Computed values

* Y3Al5O12 garnet, substitutional beryllium impurity at the aluminum site, on the 24d site with 4 O neighbours at a mean 1.77 Å: DD-RSH-CAM nearest-neighbour Be–O distance, charge state -1 1.71 angstrom, off-center distance of the Be dopant, charge state -1 0.00 angstrom